First-principles data

| crystal | symmetry | functional | remark | result |
|---|---|---|---|---|
| TlH2SCl | Pmma | r2SCAN shifted to the HSE06 gap+SOC | - | index of refraction along a at a wavelength of 589 nm 2.05; index of refraction along b at a wavelength of 589 nm 2.04; refractive index at 589 nm for light polarized along c 1.97 |
| Y6SiP2Te3 | C2/m | r2SCAN+rVV10 | - | D(E_F) with spin-orbit interaction 0.33 per eV per atom |
| C3H8NO5P | P21/c | r2SCAN+rVV10 | - | hole effective mass at 3° from the normal to the bc plane 6.8 m_e; hole effective mass at 3° from the c axis 30 m_e; b-axis hole mass m_h,b 44 m_e |
| Hf3N | P6322 | DFT-r2SCAN | - | density of states at the Fermi energy 0.24 per eV per atom |
| CuGe13Si17P | Pm | DFT-r2SCAN | - | mean Bader charge on copper atoms -0.15 e; mean Bader charge on germanium atoms -0.18 e; mean Bader charge on silicon atoms 0.20 e; mean Bader charge on phosphorus atoms -0.92 e |
| Cu4La4Cs2S9 | C2/m | r2SCAN+rVV10 | - | Cs-site V_zz 6.35 ×10²¹ V/m²; η_Q(Cs) 0.96; magnitude of e²qQ/h at the Cs site 0.526 MHz; highest pure quadrupole resonance frequency of cesium 0.102 MHz |
| CoSO4F | P-1 | r2SCAN+U | - | hole mass 17° off [10−1] 2.6 m_e; hole mass 13° off [110] 5.1 m_e; hole mass 23° off [01−1] 8.9 m_e |
| CrNdOSe2 | C2/m | DFT-r2SCAN | - | stiffness matrix element C46 0.5 GPa |
| ScFeZn | Imma | DFT-r2SCAN | - | ρλ product along the least favorable axis 45.6 ×10⁻¹⁶ Ω m² |
| SbO2F | Cc | DFT-r2SCAN | - | mean Bader charge on antimony atoms 3.19 e; mean Bader charge on oxygen atoms -1.22 e; mean Bader charge on fluorine atoms -0.74 e |
| MgZrZn2 | P4/mmm | DFT-r2SCAN | - | Zr 4d orbital occupancy per atom 3.9; occupied Zr 4d band center relative to the Fermi level -1.67 eV; Zn 3d orbital occupancy per atom 9.9; occupied Zn 3d band center relative to the Fermi level -7.28 eV |
| Ti2O(AsO4)2·H2O | C2 | DFT-r2SCAN | - | energy spacing of the two uppermost valence bands 0.03 eV |
| BaCa2V2O8 | R-3 | DFT-r2SCAN | - | compression modulus 89 GPa |
| ZnPtNi2 | I-4m2 | DFT-r2SCAN | - | CIELAB lightness L* 85; a* (CIELAB colour) -2; CIELAB b* (+ yellow, − blue) 4; chroma (C*_ab) 4 |
| Ba6SbI3Br2 | C2/m | r2SCAN+rVV10 | - | Ba 5p orbital occupancy per atom 6.0; occupied Ba 5p band center relative to the Fermi level -15.13 eV; Sb 5s orbital occupancy per atom 1.8; occupied Sb 5s band center relative to the Fermi level -9.10 eV; Sb 5p orbital occupancy per atom 4.9; occupied Sb 5p band center relative to the Fermi level -2.35 eV |
| Ga3Au4Y2Ge | P-4m2 | DFT-r2SCAN | - | unscreened plasma frequency 5.52 eV; Fermi-surface rms average of v_F 7.46 ×10⁵ m/s; ρ·λ 12.7 ×10⁻¹⁶ Ω m²; minimum plasma energy ħω_p 5.07 eV; ħω_p (max) 5.74 eV; product of resistivity and electron mean free path along the most favourable axis 11.8 ×10⁻¹⁶ Ω m² |
| IrNiNb6 | Pm-3 | DFT-r2SCAN | - | unscreened plasma frequency 2.75 eV; Fermi-surface rms average of v_F 2.56 ×10⁵ m/s; ρ·λ 18.8 ×10⁻¹⁶ Ω m² |
| V2HgTlBr8 | P1 | r2SCAN+U+rVV10 | - | first-neighbor distance r(V–Br) 2.37 angstrom; first-neighbor distance r(Hg–Br) 3.03 angstrom; first-neighbor distance r(Tl–Br) 3.34 angstrom |
| Na5OI2Br | Immm | r2SCAN+rVV10 | - | enthalpy of formation -1.49 eV per atom |
| Ca3YIn12 | P4/mmm | DFT-r2SCAN | - | enthalpy of formation -0.44 eV per atom |
| MnW4Nb5 | P4/mmm | DFT-r2SCAN | metallic, and in good metals electrons carry most of the heat | ratio of bulk to shear moduli (K/G) 2.94; speed of longitudinal sound waves 4.82 km s⁻¹; speed of sound (transverse waves) 2.33 km s⁻¹; average sound velocity 2.62 km s⁻¹; Θ_D 306 K; amorphous limit of the lattice thermal conductivity 0.81 W m⁻¹ K⁻¹ |
| Sc3Pt2Ga3 | P-62m | DFT-r2SCAN | - | bare conduction-electron plasma energy E_p 4.33 eV; lowest unscreened intraband plasma energy over electric-field directions 2.98 eV; lowest-energy plasmon 13.41 eV; −ε_1/ε_2 at 633 nm 0.49; solar energy absorption of an opaque layer 35 %; visible light transmittance of a 10 nm film 26 % |
| SnSc7S5 | Cmcm | DFT-r2SCAN | - | mean Bader charge on scandium atoms 1.47 e; mean Bader charge on tin atoms -2.04 e; mean Bader charge on sulfur atoms -1.66 e |
| SnIn2Se | I-42d | r2SCAN+rVV10 | - | ⟨V_Bader⟩(In) 28.1 Å^3; ⟨V_Bader⟩(Sn) 37.7 Å^3; ⟨V_Bader⟩(Se) 36.4 Å^3 |